formula & space group & method & remark & formation energy [eV per atom] \\
\hline
Be2Te3Zn & Cc & mBEEF & doubtful: it includes the strain energy of another functional's geometry & -0.49 \\
CrO4U & P2_1/c & MS-PBEl & doubtful: it includes the strain energy of another functional's geometry & -2.63 \\
ordered Sc2Te2.25Se0.75 & Pm & PET-MAD-S 1.6 (machine-learned potential) & - & -1.43 \\
TaNbAsP & Cm & r²SCAN & - & -0.88 \\
ordered LaPd3Sn0.5Ge0.5 & C2/m & r²SCAN & - & -0.74 \\
Ag2HgI2S & Cmc2_1 & r2SCAN+rVV10 & - & -0.42 \\
ordered Zr2.5Ti0.5Pt2Ni & Pm & BEEF-vdW & doubtful: it includes the strain energy of another functional's geometry & -0.79 \\
In4Al3P5Sb2 & Cm & PBEsol & - & -0.24 \\
CaCuIn & P-62m & TM & doubtful: it includes the strain energy of another functional's geometry & -0.25 \\
Co2Fe9Mo3 & Amm2 & r²SCAN & doubtful & 0.08 \\
BaCu2O2 & I41/amd & PBEsol & - & -1.36 \\
GeLaPd3 & Imma & PET-MAD-S 1.6 (machine-learned potential) & - & -0.77 \\
Ni2PtRh21 & Immm & PET-OMat-S (machine-learned potential) & - & 0.02 \\
HPbOI & Pnma & vdW-DF-C09 & doubtful: it includes the strain energy of another functional's geometry & -1.16 \\
InGa5BAs7 & R3m & PET-OMAD-S (machine-learned potential) & - & -0.14 \\
AlGe2Sc3Se2 & I4/mmm & r²SCAN & - & -1.07 \\
IrSn2 & Fm-3m & optB86b-vdW & doubtful: it includes the strain energy of another functional's geometry & -0.31 \\
CGaZr3 & Cmcm & TM & doubtful: it includes the strain energy of another functional's geometry & -0.79 \\
scheelite-type KO4Ru & - & PBEsol & - & -1.15 \\
C4GePbSi14 & P1 & MS1 & doubtful: it includes the strain energy of another functional's geometry & 0.32 \\
CoHfNbSi2 & C2/m & BEEF-vdW & - & -0.75 \\
ordered FeGe4As1.5P2.5 & P1 & r²SCAN & - & -0.09 \\
ordered In0.75Al0.25As0.5Sb0.5 & P3m1 & PET-MAD-S 1.6 (machine-learned potential) & - & -0.29 \\
SiTaTe & P4/nmm & rVV10 & - & -0.28 \\